DFT results

With MS-B86bl, we obtain for TaIr3Al2 (P4/mmm) a density of states within about 0.4 eV of the Fermi energy of 0.296 states/eV per atom.
Calculations on CuAu5 (P2/m) with r2SCAN meta-GGA yield a density of states within about 0.4 eV of the Fermi energy of 0.281 states/eV per atom.